monoclinic In2Li2SiSe6 (space group Cc, #9), Li_In center, Wyckoff position 4a (0.34, 0.07, 0.01) by r2SCAN+rVV10 with HSE06 band edges (remark: further charges may be stable) -> unpaired-electron count n_unp at a net charge of 0 0.00, unpaired-electron count n_unp at a net charge of -1 1, unpaired-electron count n_unp at a net charge of -2 0.00
rhombohedral GaInZnO4 (space group R3m, #160), Pb_Zn center by r2SCAN with HSE06 band edges (remark: further charges may be stable) -> unpaired-electron count n_unp at a net charge of +2 0.00, unpaired-electron count n_unp at a net charge of +1 1, unpaired-electron count n_unp at a net charge of 0 0.00